Sr₅Rh₁₄B₁₀ (Fmmm), (115)-oriented surface, Sr termination above 3 B
functional: r2SCAN
surface energy γ: 1.61 J m⁻²

groatite (NaCaMn₂(HPO₄)₂(PO₄)), (110)-oriented surface, O termination above O and MnH₂O
functional: r2SCAN+U
surface energy γ: 0.64 J m⁻²

MnSnF4 (P-1), (1-11) surface, ending in F over F and F
functional: r2SCAN+U
surface energy γ: 0.31 J m⁻²

Hf₃AlN (Cmcm), (010)-oriented surface, half a plane of Al termination above 2 Hf
functional: r2SCAN
surface energy γ: 2.28 J m⁻²

NdCuW2O8 (P-1), (-111) surface, ending in O over O
functional: r2SCAN
surface energy γ: 0.49 J m⁻²

In₂SnBi₂ (C2/m), (113)-oriented surface, SnBi termination above In
functional: r2SCAN+rVV10
surface energy γ: 0.46 J m⁻²

La₂Sn₅ (Cmmm), (010)-oriented surface, Sn termination above La
functional: r2SCAN
surface energy γ: 0.78 J m⁻²

Sr₂Cr₃As₂O₂ (I4/mmm), (118)-oriented surface, half a plane of Cr termination above Sr
functional: r2SCAN
surface energy γ: 1.15 J m⁻²

V4Si2C (Pbam), (130) surface, ending in V over V and V
functional: r2SCAN
surface energy γ: 2.66 J m⁻²

AgCoPO₄ (P1̄), (100)-oriented surface, O termination above O and AgP
functional: r2SCAN+U
surface energy γ: 0.73 J m⁻²

BaMoO3(SeO3) (P21/c), (010) surface, ending in half a plane of O over O, Mo, half a plane of O and Se
functional: r2SCAN
surface energy γ: 0.50 J m⁻²

CsLaP4O12 (P21), (10-2) surface, ending in half a plane of O over O
functional: r2SCAN
surface energy γ: 0.37 J m⁻²

TmAu2 (I4/mmm), (110) surface, ending in TmAu2 over TmAu2
functional: r2SCAN
surface energy γ: 1.09 J m⁻²

W₂NiP₃ (C2/m), (100)-oriented surface, half a plane of Ni termination above P
functional: r2SCAN
surface energy γ: 1.56 J m⁻²

yttrium hexaboride (YB₆) (Pm3̄m), (100)-oriented surface, half a plane of Y termination above B
functional: r2SCAN
surface energy γ: 2.11 J m⁻²

tin sesquioxide (Sn₂O₃) (C2/m), (101̄)-oriented surface, O termination above SnO
functional: r2SCAN+rVV10
surface energy γ: 0.48 J m⁻²

Ca₂TeO₅ (C2/c), (112̄)-oriented surface, O termination above 2 O
functional: r2SCAN
surface energy γ: 0.87 J m⁻²

Sr2MgWO6 (I4/m), (100) surface, ending in O over O
functional: r2SCAN
surface energy γ: 1.26 J m⁻²

BaCaV₂O₇ (Pnma), (101)-oriented surface, half a plane of O termination above O, VO, O, BaVO₂, half a plane of O and O
functional: r2SCAN
surface energy γ: 0.61 J m⁻²

Ca3MgTe4 (P4/mmm), (110) surface, ending in Ca3MgTe4 over Ca3MgTe4
functional: r2SCAN+rVV10
surface energy γ: 0.41 J m⁻²

RuSb (Pnma), (101)-oriented surface, Sb termination above Ru₂Sb
functional: r2SCAN
surface energy γ: 1.34 J m⁻²

BaCoS₂ (P1̄), (001)-oriented surface, BaCoS₂ termination above BaCoS₂, pattern: 2 of 2 that end so
functional: r2SCAN
surface energy γ: 0.55 J m⁻²

aluminum selenate (Al₂(SeO₄)₃) (R3̄), (101̄4)-oriented surface, O termination above O and AlO
functional: r2SCAN
surface energy γ: 0.61 J m⁻²

hexagonal pentatitanium trisilicide, (0001)-oriented surface, half a plane of Ti termination above Ti₃Si₃
functional: r2SCAN
surface energy γ: 2.20 J m⁻²

Ta2P (Pnnm), (010) surface, ending in Ta over TaP
functional: r2SCAN
surface energy γ: 2.44 J m⁻²

SmCrGe₃ (P6₃/mmc), (101̄1)-oriented surface, half a plane of Cr termination above Sm
functional: r2SCAN
surface energy γ: 1.02 J m⁻²

Y₆C₃S₂ (C2/m), (001)-oriented surface, half a plane of S termination above 3 Y
functional: r2SCAN
surface energy γ: 1.11 J m⁻²

Ta6Co16Si7 (Fm-3m), (100) surface, ending in half a plane of Si over Ta
functional: r2SCAN
surface energy γ: 2.98 J m⁻²

Ca5Si2N6 (C2/m), (11-2) surface, ending in Ca over Ca2N2
functional: r2SCAN
surface energy γ: 1.02 J m⁻²

Ba₂Cu₃VS₆ (C2/c), (110)-oriented surface, S termination above S and Ba
functional: r2SCAN
surface energy γ: 0.33 J m⁻²

BiSiTe₃ (P3̄1m), (112̄6)-oriented surface, Te (out of BiSiTe₃) termination above Si₀.₅Te₁.₅ (out of BiSiTe₃), BiSi₀.₅Te₁.₅ (out of BiSiTe₃), BiSiTe₂ (out of BiSiTe₃) and BiSiTe₃
functional: r2SCAN+rVV10
surface energy γ: 0.29 J m⁻²

Ho₂Al₃Si₂ (C2/m), (112̄)-oriented surface, Si termination above Ho₂Al₃
functional: r2SCAN
surface energy γ: 1.15 J m⁻²